Simulation summary

Task: estimate the r2SCAN result for Li$_2$Rh$_3$B$_2$ (Pbam, orthorhombic).
Answer: modulus of elasticity in shear 87 GPa and Young's modulus 223 GPa

Task: estimate the r2SCAN result for MoNi2Ir (Pnma).
Answer: modulus of elasticity in shear 107 GPa and Young's modulus 286 GPa

Task: estimate the r2SCAN+rVV10 result for Tl$_6$Si$_2$O$_7$ (P-3, trigonal).
Answer: modulus of elasticity in shear 14 GPa and Young's modulus 35 GPa

Q: What does r2SCAN give for Li5YS4 (Immm)?
A: The modulus of elasticity in shear is 27 GPa and the Young's modulus is 68 GPa.